Calculated properties

oxygen-vacancy–nitrogen complex near the amorphous HfO2/amorphous SiO2 interface (model no. 2), 1.0 Å from interface 1 on the amorphous HfO2 side | HISS (remark: one site in one model; the same calculation in HSE06 missed its lab check) | E_t − E_v (+2/0), a-HfO2 2.43 eV | E_t − E_v (0/-1), a-HfO2 2.71 eV
near-interfacial V_O in an amorphous HfO2/Al2O3 bilayer, both layers amorphous, 5.5 Å from interface 1 on the amorphous HfO2 side | DFT (r2SCAN) (remark: one site in one model; a metastable level in HSE06; the same calculation in HSE06 missed its lab check) | E_t − E_v (+1/0), a-HfO2 3.35 eV